Simulation summary

* Li2PbSn2 [Cmmm]: r2SCAN, from the optical spectrum plasma energy of the free electrons 7.99 eV